{"formula": "Zr2MoN3", "sg": "C2/m", "case": "(100) surface, 11.4 Å film", "xc": "hybrid DFT (HSE06)", "mean density of states in a window of roughly ±0.2 eV centred on EF [states/eV per atom]": 0.254}